First-principles data

Calculations on a top Hf atom (originally bonded to 5 F and 1 O) carrying 2 PMe3 on amorphous HfO2 with 6.7 F per nm² (1.19 nm² cell) with r2SCAN+rVV10 (remark: a state may be metastable; crowded by its periodic images; one patch of a glass that a learned potential made; the surface is metastable, as it has a lower form) yield a Hf Bader charge of 2.68 e, a total ligand charge by Bader partitioning of 0.35 e, an outward relaxation of the Hf atom of 0.89 angstrom, a d_min(Hf–surface) of 2.00 angstrom and a number of remaining Hf–surface bonds of 4.